Calculated properties

When IrTeBr [P21/m] is calculated with r2SCAN+D4, the D_calc is 8.69 g/cm^3 and the formation energy ΔE_cp relative to the most competing phases is 36 meV per atom.
When HfCoNi2 [P63/mmc] is calculated with r²SCAN, the D_calc is 11.67 g/cm^3, the formation energy ΔE_cp relative to the most competing phases is 65 meV per atom, the E_coh per atom is 5.45 eV/atom and the DOS(E_F) is 0.37 per eV per atom.
We ran r2SCAN+rVV10 on Rb3LiBe4As4 [Cm] and found that its D_calc is 3.30 g/cm^3, its formation energy ΔE_cp relative to the most competing phases is 53 meV per atom and its E_coh per atom is 3.17 eV/atom.
We ran r²SCAN on SrAgO2 [Cmcm] and found that its D_calc is 5.94 g/cm^3 and its formation energy ΔE_cp relative to the most competing phases is 67 meV per atom.
We ran r²SCAN on CeCoSi3 [I4mm] and found that its D_calc is 5.87 g/cm^3, its formation energy ΔE_cp relative to the most competing phases is -29 meV per atom, its E_coh per atom is 5.19 eV/atom and its DOS(E_F) is 0.58 per eV per atom.
When La2ThSnTe3 [Cc] is calculated with r2SCAN+rVV10, the D_calc is 7.62 g/cm^3, the formation energy ΔE_cp relative to the most competing phases is 57 meV per atom, the E_coh per atom is 5.18 eV/atom and the DOS(E_F) is 0.03 per eV per atom.
When Ba2CrNbO6 [Fm-3m] is calculated with PBE, the D_calc is 6.47 g/cm^3, the formation energy ΔE_cp relative to the most competing phases is 9 meV per atom and the E_coh per atom is 6.08 eV/atom.
When H22Si12C4O21 [R3] is calculated with r2SCAN+rVV10, the D_calc is 1.31 g/cm^3, the formation energy ΔE_cp relative to the most competing phases is 35 meV per atom and the E_coh per atom is 5.07 eV/atom.
We ran r²SCAN on NpCo2Al [Fm-3m] and found that its D_calc is 10.35 g/cm^3, its formation energy ΔE_cp relative to the most competing phases is 84 meV per atom, its E_coh per atom is 4.56 eV/atom and its DOS(E_F) is 0.87 per eV per atom.
When HfSbNS [P-1] is calculated with PBE, the D_calc is 6.04 g/cm^3, the formation energy ΔE_cp relative to the most competing phases is 124 meV per atom and the E_coh per atom is 5.36 eV/atom.
We ran r²SCAN on Ni2Ga3 [P-3m1] and found that its D_calc is 7.98 g/cm^3, its formation energy ΔE_cp relative to the most competing phases is -41 meV per atom, its E_coh per atom is 3.99 eV/atom and its DOS(E_F) is 0.26 per eV per atom.
We ran r²SCAN on Ca2AgSi3 [Fmmm] and found that its D_calc is 3.51 g/cm^3, its formation energy ΔE_cp relative to the most competing phases is -80 meV per atom, its E_coh per atom is 4.02 eV/atom and its DOS(E_F) is 0.13 per eV per atom.
We ran PBE on GeS [R3m] and found that its D_calc is 4.12 g/cm^3, its formation energy ΔE_cp relative to the most competing phases is 39 meV per atom and its E_coh per atom is 3.62 eV/atom. In the lab, GeS (Pnma) shows a cohesive energy of 3.71 eV per atom (heats of formation). In the lab, GeS (amorphous) shows a density of 3.31 g/cm³ (freshly precipitated powder).
When BaMoO3 [P4/mmm] is calculated with r2SCAN+U, the D_calc is 6.89 g/cm^3, the formation energy ΔE_cp relative to the most competing phases is 20 meV per atom and the DOS(E_F) is 0.14 per eV per atom. In experiments on BaMoO3 (cubic perovskite, Pm-3m), the density is 7.08 g/cm³ (theoretical density).
We ran r²SCAN on ScAlGe [Cmcm] and found that its D_calc is 4.48 g/cm^3, its formation energy ΔE_cp relative to the most competing phases is -23 meV per atom, its E_coh per atom is 4.47 eV/atom and its DOS(E_F) is 0.31 per eV per atom.
When NaMnO4 [P3121] is calculated with PBE, the D_calc is 1.59 g/cm^3, the formation energy ΔE_cp relative to the most competing phases is 28 meV per atom and the E_coh per atom is 4.38 eV/atom.